DFT results

Compound; Space group; Functional; Remark; Electron effective mass [m_e]
Al2B4N5P; R3, no. 146; N12; -; 1.05
NbO5Sb; P4/n, no. 85; DFT-r2SCAN; -; 0.54
Br2CsIn; R-3m, no. 166; r2SCAN+rVV10+SOC; -; 0.47
BiF5Sn; C2/c, no. 15; WC; -; 0.50
Cs3O4Re; I-42m, no. 121; DFT-r2SCAN; doubtful; 1.00
ordered Ba0.5Sr0.5ZrO3; P-6m2, no. 187; r2SCAN+rVV10; -; 0.62
I6InNaSr2; R3, no. 146; DFT-PBEsol; -; 0.77
half-Heusler BiRhTi; -; DFT-r2SCAN; -; 0.69
ordered AlP0.5As0.25Sb0.25; Amm2, no. 38; MGGAC; -; 0.30
LaTlS2; R3m; DFT (LDA); -; 2.27
AsRhTi; F-43m, no. 216; SCAN+rVV10; -; 0.60
ordered Rb0.5K0.5AuSe0.25S0.75; Imm2, no. 44; DFT-r2SCAN; -; 0.42